With r2SCAN, we obtain for PrIrSi (I4$_1$md) an atomic volume of 21 Å3/atom.
With r²SCAN+rVV10, we obtain for Rb$_2$BeGeTe$_2$Se$_2$ (C2/c) an atomic volume of 33 Å3/atom.
With r2SCAN, we obtain for YAl26B54 (P6/mmm) an atomic volume of 9 Å3/atom.
Calculations on Fe2GaSb (P-6m2) with r2SCAN yield an atomic volume of 17 Å3/atom.